DFT results

C (carbon) [R$\bar{3}$m, no. 166], sheet, 5 monolayers by rev-vdW-DF2 → mean distance to the nearest neighbour 1.423 Å, height between the outermost atoms 13.61 Å, mean spacing of the layers 3.403 Å